A surface Cu atom (bonded to 7 Cu, and to O of the adsorbate; level with the adsorbate-free surface's top heavy atom; one of 3 alike) beside the adsorbed product of the step MoO2Cl2 → MoO2Cl* + Cl* on bare Cu(110) surface (coverage 0.93 per nm²) was studied in RPBE ΔSCF on r²SCAN+rVV10 geometries (remark: its lab check passed, but had no case like this; not fully relaxed in its magnetic state; the product may have lower forms), where its Cu 2p3/2 core-level binding energy relative to EF (calibrated against one experimental peak) equals 932.50 eV and its Cu 2p3/2 binding energy shift relative to the substrate peak equals -0.31 eV.
Within r²SCAN ΔSCF on r²SCAN+rVV10 geometries, a surface Cu atom (bonded to O, and to N of the adsorbate; 0.3 Å below the adsorbate-free surface's top heavy atom) beside intact adsorbed SiMe2(NMe2)2 on bare Cu2O(111) (coverage 0.81 per nm²) (remark: its lab check passed, but had no case like this; another termination may be more stable; the surface is metastable, as it has a lower form; its calibration, in a metal, may not carry over; less sure for a transition metal in a compound) is found to have a Cu 2p3/2 binding energy (referenced to the vacuum level of the adsorbate-free surface, calibrated to one measured line) of 937.73 eV.